Simulation summary

We ran harmonic transition-state theory on r2SCAN+rVV10//rev-vdW-DF2 on the surface reaction (CH3)3CNH2* → CH3C(CH2)(CH3)NH2* + H* over Ru(0001) in the presence of 2.5 adsorbed acac groups per nm² (1.59 nm² cell, acac: acetylacetonate) (remark: the same calculation in rev-vdW-DF2 missed its lab check on clean surfaces' barriers; may be too fast, as any rise to the separated fragments isn't counted) and found that its base-10 logarithm of the forward reaction rate constant in s⁻¹ at 200 °C is 8.1, its base-10 logarithm of the forward reaction rate constant in s⁻¹ at 300 °C is 8.9 and its base-10 logarithm of the forward reaction rate constant in s⁻¹ at 400 °C is 9.4.

When the reaction CH3OH* → CH3* + OH* on Ir(211) precovered with 1.6 (EtCp) per nm² (1.82 nm² cell) is calculated with harmonic transition-state theory on optB88-vdW//rev-vdW-DF2 (remark: the same calculation in rev-vdW-DF2 missed its lab check on clean surfaces' barriers), the base-10 logarithm of the forward reaction rate constant in s⁻¹ at 200 °C is -0.8, the base-10 logarithm of the forward reaction rate constant in s⁻¹ at 300 °C is 1.5, the base-10 logarithm of the forward reaction rate constant in s⁻¹ at 400 °C is 3.2, the log10 of the reverse rate coefficient in s⁻¹ per surface site at 300 °C, for unit coverages of the reacting species is -8.4 and the log10 of the reactive sticking coefficient at 300 °C, neglecting site blocking by the layer is -8.0.

When the reaction SiBrN(CH3)2* → N(CH3)2* + SiBr* on Si-terminated ZrSi2(021) (axes c < a < b) is calculated with harmonic transition-state theory on optB88-vdW//rev-vdW-DF2 (remark: the same calculation in rev-vdW-DF2 missed its lab check on barriers), the base-10 logarithm of the forward reaction rate constant in s⁻¹ at 200 °C is 7.4, the base-10 logarithm of the forward reaction rate constant in s⁻¹ at 300 °C is 8.2, the base-10 logarithm of the forward reaction rate constant in s⁻¹ at 400 °C is 8.7 and the log10 of the reverse rate coefficient in s⁻¹ per surface site at 300 °C, for unit coverages of the reacting species is 3.5.

We ran harmonic transition-state theory on rev-vdW-DF2 on Ti(CH3)Cl3* dissociation to Ti(CH2)Cl3* + H* on the Ti5Si3(0001) surface exposing both Si and Ti (remark: this method missed its lab check on barriers; the program warned about an electronic state; it probably has a faster way to split) and found that its base-10 logarithm of the forward reaction rate constant in s⁻¹ at 200 °C is 9.8, its base-10 logarithm of the forward reaction rate constant in s⁻¹ at 300 °C is 10.2, its base-10 logarithm of the forward reaction rate constant in s⁻¹ at 400 °C is 10.5, its log10 of the reverse rate coefficient in s⁻¹ per surface site at 300 °C, for unit coverages of the reacting species is -1.5 and its log10 of the reaction probability per incident gas molecule at 300 °C is 0.0.